HSE06 hybrid DFT run on CsGaF4 in P4/mmm finished: calculated direct band gap = 8.22 eV
r²SCAN+rVV10 run on NaPbOCl in P4/nmm finished: calculated band gap = 2.9 eV
r2SCAN meta-GGA run on Li5PaO5 in C2/m finished: maximum eigenvalue of the hole effective-mass tensor = 5.70 mₑ, energy separation to the next band at the valence band maximum = 0.29 eV, closest approach in energy of the next band to the lowest conduction band in the vicinity of the CBM = 0.63 eV, smallest separation ΔE_min to the next band for near-edge hole states = 0.09 eV, energy separation between the CBM and the opposite-spin conduction band edge = 0.00 eV, splitting between the spin-up and spin-down valence band maxima = 0.00 eV
r2SCAN meta-GGA run on SrAlSbTe in P3m1 finished: density ρ = 4.49 g/cc, energy relative to competing phases = 217 meV per atom, atomisation energy per atom = 3.49 eV atom⁻¹
DFT (PBE) run on CsTlTe in P63mc finished: total magnetic moment per atom = 0.0 μB per atom
r2SCAN meta-GGA run on BaPb2(AsO4)2 in R-3m finished: calculated band gap = 4.0 eV
an independent-particle absorption spectrum (r²SCAN, shifted to HSE06's gap) run on Na3Cu3As2 in R-3m finished: independent-particle electronic dielectric constant = 11.36, polarization-dependent absorption edge shift = 0.48 eV, calculated optical absorption edge minus bandgap = 0.28 eV
isotropic Eliashberg theory in PBEsol run on Ti2Nb2Hg in I4/mmm finished: isotropic Eliashberg Tc = 1.4 K
r²SCAN+rVV10 run on Sr2PbSe3 in I4/mmm finished: average volume per atom = 30 Å^3/atom
r²SCAN, of the electrons alone run on trigonal lithium hexafluorozirconate finished: RI = 1.506, double refraction = 0.009
r²SCAN+rVV10 run on LiPdBi in F-43m finished: enthalpy of formation = -0.4 eV atom⁻¹
PBEsol, of the electrons alone, at long wavelengths run on LiHg2InTe4 in I-42m finished: RI = 3.311, double refraction = 0.024